Computed values

1. wurtzite AlN [P63mc], Si on N's site, charge +1, spin 1, about Cs symmetry, nucleus: N with 4 Al at 1.88 to 1.91 Å, 3.25 Å from the atom with the most spin: HSE a_iso(¹⁴N) 3.64 MHz, ¹⁴N anisotropic hyperfine constant b (A∥ = a + 2b) 1.10 MHz, CQ(¹⁴N) 0.34 MHz, electric field gradient asymmetry parameter 0.01, Voronoi spin population of the atom 0.042 electrons, s contribution to the site's PAW-sphere spin magnetisation 0.003 electrons
2. α-GaN, N–H defect pair (N_i–H_i), charge +1, spin 1/2, about C1 symmetry, nucleus: N with 1 H at 1.03 Å, 1 N at 1.34 Å and 2 Ga at 1.97 to 1.99 Å, part of the defect, 1.34 Å from the atom with the most spin: DD-PBE0 on HSE06 geometries a_iso(¹⁴N) 2.64 MHz, ¹⁴N anisotropic hyperfine constant b (A∥ = a + 2b) 11.2 MHz, CQ(¹⁴N) 2.89 MHz, Voronoi spin population of the atom 0.169 electrons
3. h-BN [P63/mmc], C on N's site, at the measured lattice, charge 0, spin 1/2, about D3h symmetry, nucleus: N with 3 B at 1.45 Å, 3.61 Å from the atom with the most spin, mean of 6 alike: DD-PBE0 on HSE06 geometries a_iso(¹⁴N) 0.46 MHz, ¹⁴N anisotropic hyperfine constant b (A∥ = a + 2b) 0.35 MHz, CQ(¹⁴N) -0.09 MHz, Voronoi spin population of the atom 0.005 electrons
4. beta-Si3N4 [P63/m], Si on N's site next to a vacancy of N, charge +1, spin 1/2, on the N site with 3 Si at a mean 1.73 Å and the N site with 3 Si at a mean 1.74 Å, about C1 symmetry, nucleus: N with 3 Si at 1.71 to 1.73 Å, 1.73 Å from the atom with the most spin: HSE a_iso(¹⁴N) 19.5 MHz, ¹⁴N anisotropic hyperfine constant b (A∥ = a + 2b) 2.46 MHz, CQ(¹⁴N) -2.14 MHz, electric field gradient asymmetry parameter 0.07, Voronoi spin population of the atom 0.051 electrons, s contribution to the site's PAW-sphere spin magnetisation 0.007 electrons
5. sinoite (Si2N2O), substitutional Zn on the Si site (Zn_Si), charge +1, spin 3/2, about C1 symmetry, nucleus: N with 2 Si at 1.74 to 1.75 Å and 1 Zn at 1.92 Å, 3.02 Å from the atom with the most spin: HSE (remark: not fully relaxed) a_iso(¹⁴N) 8.64 MHz, ¹⁴N anisotropic hyperfine constant b (A∥ = a + 2b) 12.4 MHz, CQ(¹⁴N) 4.84 MHz, electric field gradient asymmetry parameter 0.36, Voronoi spin population of the atom 0.796 electrons, s contribution to the site's PAW-sphere spin magnetisation 0.019 electrons
6. HfZrO4 [Pc], interstitial N, polar orthorhombic phase, Hf and Zr in alternate (001) planes, charge +2, spin 1/2, about C1 symmetry, nucleus: N with 2 O at 1.31 to 1.37 Å, 1 Zr at 2.16 Å and 1 Hf at 2.37 Å, part of the defect and with the most spin: PBEsol on HSE06 geometries a_iso(¹⁴N) 21.6 MHz, ¹⁴N anisotropic hyperfine constant b (A∥ = a + 2b) 31.1 MHz, CQ(¹⁴N) 4.73 MHz, Voronoi spin population of the atom 0.505 electrons
7. diamond cubic Si, N–Au defect pair (N_Si–Au_Si), charge +1, spin 1/2, about C1 symmetry, nucleus: N with 3 Si at 1.85 to 1.86 Å, part of the defect, 4.39 Å from the atom with the most spin: r2SCAN on HSE06 geometries (remark: in a test radical the isotropic part was over 25% off the all-electron value) a_iso(¹⁴N) 0.50 MHz, ¹⁴N anisotropic hyperfine constant b (A∥ = a + 2b) 0.38 MHz